DFT results

Hf2IrGa3 (Cm) was studied in r²SCAN, where its electrons per atom (filled shells, Hf 5d) equals 3.0, its band centre from the Fermi level (filled shells, Hf 5d) equals -2.65 eV, its electrons per atom (filled shells, Ir 5d) equals 8.0, its band centre from the Fermi level (filled shells, Ir 5d) equals -3.17 eV, its electrons per atom (filled shells, Ga 4s) equals 1.0 and its band centre from the Fermi level (filled shells, Ga 4s) equals -7.47 eV.
Within r²SCAN, Fr2TlYF6 (Fm-3m) is found to have an electrons per atom (filled shells, F 2p) of 5.7 and a band centre from the valence band top (filled shells, F 2p) of -2.60 eV.
LaNiPdSnAs (P4/nmm) was studied in r²SCAN, where its electrons per atom (filled shells, Pd 4d) equals 9.3, its band centre from the Fermi level (filled shells, Pd 4d) equals -3.10 eV, its electrons per atom (filled shells, Sn 5s) equals 1.4, its band centre from the Fermi level (filled shells, Sn 5s) equals -7.69 eV, its electrons per atom (filled shells, Sn 5p) equals 2.8 and its band centre from the Fermi level (filled shells, Sn 5p) equals -2.63 eV.
NaBi2IrO6 (P21/c) was studied in r²SCAN, where its electrons per atom (filled shells, O 2p) equals 4.9 and its band centre from the valence band top (filled shells, O 2p) equals -3.61 eV.